Cd2Zn3Se5 in R3m, (11-20) surface, 6.1 Å film by DFT-PBEsol → VBM depth below vacuum 5.66 eV
wolframite-type magnesium tungstate in P2/c, (0 0 1) surface, 4.9 Å slab by DFT-PBEsol → VBM depth below vacuum 7.78 eV